Crystal; Symmetry; Method; Result
Nd6ThSe8; Fm-3m; r²SCAN; "modulus of rigidity (G) 35 GPa; Young modulus 89 GPa"
BeCu13O; P-3m1; r²SCAN; computed E_gap 0.00 eV